{"compound": "Zn2B2SiO7", "space_group": "#113", "method": "SevenNet-0 (machine-learned potential)", "E_f [eV per atom]": -2.14}
{"compound": "K2Pt4SeS5", "space_group": "Cm", "method": "DFT-PBEsol", "E_f [eV per atom]": -0.70}
{"compound": "Ba6SiGeO2", "space_group": "P4/mmm", "method": "hybrid DFT (HSE06)", "E_f [eV per atom]": -1.30}
{"compound": "Pd3Sn4", "space_group": "R-3m", "method": "vdW-DF2", "E_f [eV per atom]": -0.30}
{"compound": "Hf5ZrS3", "space_group": "#146", "method": "MS-B86bl", "E_f [eV per atom]": -0.98}
{"compound": "Tc3Si2Te6", "space_group": "P-31c", "method": "DFT-PBEsol", "remark": "doubtful: a missing or small moment may come from starting with too little spin, or none", "E_f [eV per atom]": 0.07}
{"compound": "C4H9NO4Se", "space_group": "#7", "method": "rVV10", "E_f [eV per atom]": -0.61}
{"compound": "La2OsFeSi4", "space_group": "#38", "method": "PET-OMat-S (machine-learned potential)", "E_f [eV per atom]": -0.68}
{"compound": "LiNbRhTl", "space_group": "#216", "method": "DFT (r2SCAN)", "E_f [eV per atom]": -0.23}
{"compound": "ordered NiBr0.5Cl1.5", "space_group": "#1", "system": "P1 site ordering, fraction of unlike pairs = 36%", "method": "DFT (r2SCAN)", "remark": "doubtful: it includes the strain energy of another functional's geometry", "E_f [eV per atom]": -0.64}
{"compound": "Fe5B2Ga", "space_group": "#140", "method": "SevenNet-l3i5 (machine-learned potential)", "E_f [eV per atom]": -0.26}
{"compound": "Zn3SnSe4", "space_group": "I-42m", "method": "DFT (LDA)", "remark": "doubtful: it includes the strain energy of another functional's geometry", "E_f [eV per atom]": -0.39}
{"compound": "Mg6Pt8ZnCd", "space_group": "#65", "method": "DFT (LDA)", "remark": "doubtful: it includes the strain energy of another functional's geometry", "E_f [eV per atom]": -0.77}
{"compound": "BaLa2Se3", "space_group": "#164", "method": "hybrid DFT (HSE06)", "remark": "doubtful: it includes the strain energy of another functional's geometry", "E_f [eV per atom]": -2.22}
{"compound": "HfZrTiN2", "space_group": "#8", "method": "DFT (r2SCAN)", "E_f [eV per atom]": -1.68}
{"compound": "V6RhPd", "space_group": "#200", "method": "RPA@r2SCAN", "E_f [eV per atom]": -0.26}
{"compound": "Hf2V2SiGe", "space_group": "I4mm", "method": "DFT-PBEsol", "E_f [eV per atom]": -0.71}
{"compound": "MgTaRh2", "space_group": "#225", "method": "hybrid DFT (HSE06)", "E_f [eV per atom]": -0.74}
{"compound": "CoNi2Al3", "space_group": "#164", "method": "AM05", "E_f [eV per atom]": -0.64}
{"compound": "Sr4CdS5", "space_group": "#87", "method": "DFT-PBEsol", "E_f [eV per atom]": -1.83}
{"compound": "Nb2Si3C5", "space_group": "#119", "method": "rMS-RPBEl", "remark": "doubtful: it includes the strain energy of another functional's geometry", "E_f [eV per atom]": 0.02}
{"compound": "Cs2HfClBr5", "space_group": "#107", "method": "LAK", "remark": "doubtful: it includes the strain energy of another functional's geometry", "E_f [eV per atom]": -2.15}
{"compound": "Sc3Ni4Zn2", "space_group": "#12", "method": "vdW-DF2", "remark": "doubtful: it includes the strain energy of another functional's geometry", "E_f [eV per atom]": -0.46}
{"compound": "Al5N2PAs2", "space_group": "#44", "method": "hybrid DFT (HSE06)", "remark": "doubtful: it includes the strain energy of another functional's geometry", "E_f [eV per atom]": -0.73}